1. kesterite copper zinc germanium sulfide [I$\bar{4}$]: r2SCAN density ρ 4.41 g/cm3, decomposition energy (negative if stable) -6 meV/atom, cohesive energy 3.69 eV per atom [measured: Cu2ZnGeS4 (tetragonal): density 4.3561 g/cm³ (from lattice parameters, X-ray)]
2. LaPdTl [P$\bar{6}$2m]: r2SCAN density ρ 10.11 g/cm3, decomposition energy (negative if stable) -33 meV/atom, cohesive energy 4.12 eV per atom, density of states at the Fermi energy 0.75 per eV per atom
3. Ca$_{3}$Cd$_{3}$H$_{2}$ [P4mm]: r2SCAN density ρ 4.44 g/cm3, cohesive energy 2.21 eV per atom, density of states at the Fermi energy 0.509 per eV per atom
4. PdAs [P6$_{3}$/mmc]: PBEsol density ρ 8.82 g/cm3, density of states at the Fermi energy 0.44 per eV per atom
5. bismuth monofluoride (BiF) [P$\bar{3}$m1]: r2SCAN density ρ 8.55 g/cm3, decomposition energy (negative if stable) 134 meV/atom, cohesive energy 3.19 eV per atom
6. V$_{2}$OsSi [Ama2]: r2SCAN density ρ 10.33 g/cm3, decomposition energy (negative if stable) -9 meV/atom, cohesive energy 6.09 eV per atom, density of states at the Fermi energy 0.51 per eV per atom
7. MgRh4Ir4 [I4/mmm]: PBEsol density ρ 15.93 g/cm3, density of states at the Fermi energy 1.12 per eV per atom
8. AlO(OH) [Pmn21]: PBEsol density ρ 3.56 g/cm3 [measured: density 3.533 g/cm³ (δ)]
9. LaHgMo$_{2}$O$_{8}$ [P$\bar{1}$]: r2SCAN density ρ 4.95 g/cm3, decomposition energy (negative if stable) 12 meV/atom, cohesive energy 5.53 eV per atom
10. CrTiO$_{3}$ [Pna2$_{1}$]: r²SCAN+U density ρ 4.96 g/cm3
11. lithium tetrachloroaluminate (LiAlCl$_{4}$) [Pmn2$_{1}$]: r2SCAN density ρ 1.86 g/cm3, decomposition energy (negative if stable) -29 meV/atom, cohesive energy 3.63 eV per atom
12. ScRhH3 [Cmcm]: r2SCAN density ρ 5.77 g/cm3, decomposition energy (negative if stable) -98 meV/atom, cohesive energy 3.93 eV per atom, density of states at the Fermi energy 0.12 per eV per atom
13. ordered Nb$_{2}$Sn$_{0.5}$Si$_{0.5}$C [P$\bar{6}$m2]: r2SCAN density ρ 7.55 g/cm3, density of states at the Fermi energy 0.51 per eV per atom
14. CsGaOBr2 [Pnma]: r2SCAN density ρ 3.66 g/cm3, decomposition energy (negative if stable) 126 meV/atom, cohesive energy 3.49 eV per atom
15. KIr$_{2}$P$_{2}$ [I4/mmm]: r2SCAN density ρ 7.96 g/cm3, decomposition energy (negative if stable) -86 meV/atom, cohesive energy 5.12 eV per atom, density of states at the Fermi energy 0.22 per eV per atom
16. GaGeTe [R-3m]: r²SCAN+rVV10 density ρ 5.39 g/cm3 [measured: density 5.46 g/cm³ (rhombohedral, calculated from lattice parameters, X-ray)]